Simulation summary

formula & symmetry & case & functional & remark & mean electron effective mass [m_e] \\
\hline
ordered K0.5Na0.5InAs & Cm & 1:1 superlattice & r2SCAN meta-GGA & - & 0.16 \\
ordered Ba0.5Sr0.5SnN2 & I-4 & 1:1 superlattice & HSE06 hybrid DFT & - & 0.27 \\
chalcopyrite magnesium silicon arsenide & - & - & SCAN+rVV10 & - & 0.34 \\
MgSnPAs & Cc & - & MS-B86bl & - & 0.12 \\
Li2GeSe3 & Cc & - & DFT-LDA & - & 0.32 \\
LiLuPdGe & F-43m & - & HSE06 hybrid DFT & - & 0.29 \\
BaSrCaMgCd2Sb2As2 & Cm & 1:1 superlattice & DFT (PBEsol) & doubtful: the gap is so narrow that the bands may be inverted & 0.35 \\
ordered Na0.5Li0.5TaO3 & R3 & 1:1 superlattice & WC & - & 0.86 \\